* GdLuO3 (space group R-3): HSE calculated lowest direct bandgap 5.83 eV, calculated SOC-corrected band gap 5.56 eV
* Ge4Te3Se (space group P63mc): HSE calculated lowest direct bandgap 0.30 eV